* α-quartz silicon dioxide, O–S defect pair (O(i)–S(O)), charge +1, C1 symmetry, local vibrational mode: the only one, mainly a stretch of S-O, in a phonon gap: PBEsol at r2SCAN's lattice (remark: its lab check passed, but had no case like this) harmonic wavenumber 946 cm-1
* adsorbate-free Si(001)-(2x1), band of the symmetric Si-H stretch of SiH3 bonded to Si (one mode per cell) at the reacting site after the step SiH4(g) → SiH3* + H* (at the two atoms of one dimer (bare Si and bare Si)), 2.4 nm² cell: r2SCAN+rVV10 (remark: the product may have lower forms) harmonic wavenumber 2194 cm-1, anharmonic wavenumber (Morse estimate) 2117 cm-1, harmonic wavenumber with D in place of H 1562 cm-1